Simulation summary

We ran r2SCAN on HSE06 geometries on a vacancy of C next to a vacancy of Si in 3C-SiC (F-43m) (3C polytype, charge 0, spin 1, about C3v symmetry) and found that its net unpaired spin on all carbon atoms combined is 1.91 electrons and its net unpaired spin on all silicon atoms combined is 0.09 electrons.